compound	symmetry	system	theory	remark	result
Ta2MoGe2Si4	C222, #21	-	SCAN	-	density of states within about 0.2 eV of the Fermi level 0.226 states/eV per atom
Cs2MgPbP2 (cesium magnesium lead phosphide)	P-4m2, #115	keeping the Cs2MgCdP2 lattice	DFT (r2SCAN)	-	density of states within about 0.2 eV of the Fermi level 0.166 states/eV per atom
Ti3Cr2	I4/mmm	-	HLE17	-	density of states within about 0.2 eV of the Fermi level 1.714 states/eV per atom
ZrIrCo intermetallic	Imma, #74	(010) plane strained biaxially by -1.5%, remaining dimensions unchanged	DFT (r2SCAN)	-	density of states within about 0.2 eV of the Fermi level 1.054 states/eV per atom; energy relative to the unstrained cell 12.33 meV/atom; mean in-plane stress, positive in tension -8.915 GPa
CaInZnSi2 (calcium indium zinc silicide)	I-4m2, #119	-	DFT-LDA	-	density of states within about 0.2 eV of the Fermi level 0.320 states/eV per atom
Ti2V2C3 (titanium vanadium carbide)	R3m, #160	(0001)-plane biaxial strain: +2%	LAK	-	density of states within about 0.2 eV of the Fermi level 0.366 states/eV per atom
Hf3Zr2In3	Immm	-	HSE03	-	density of states within about 0.2 eV of the Fermi level 0.612 states/eV per atom
Sc2W	I4/mmm	-	r²SCAN+SOC	-	density of states within about 0.2 eV of the Fermi level 1.425 states/eV per atom; mean Fermi velocity 2.893 10⁵ m/s
A15 Cr3Rh	-	-	DFT (r2SCAN)	-	density of states within about 0.2 eV of the Fermi level 1.485 states/eV per atom
HfCr4In3 intermetallic	P4/mmm, #123	-	hybrid DFT (HSE06)	doubtful: it relaxed to a cell whose proportions differ from the given one's by over 8%	density of states within about 0.2 eV of the Fermi level 0.395 states/eV per atom; spin polarisation near the Fermi level 13.54 %; shear modulus (Hill average) 28.76 GPa; Young's modulus (Hill average) 76.33 GPa; elastic constant C11 87.34 GPa; elastic constant C12 64.92 GPa
FeCo6Ge (iron cobalt germanide)	P-6m2, #187	-	hybrid DFT (HSE06)	doubtful: the run may have ended in a false, metastable or unconverged electronic or spin state	density of states within about 0.2 eV of the Fermi level 0.293 states/eV per atom; spin polarisation near the Fermi level -19.05 %; largest spin moment on one atom 3.193 μB
SrAuAs (strontium gold arsenide)	P-6m2, #187	(0001)-plane biaxial strain: -1.2%	r²SCAN+SOC	-	density of states within about 0.2 eV of the Fermi level 0.227 states/eV per atom; mean Fermi velocity 3.763 10⁵ m/s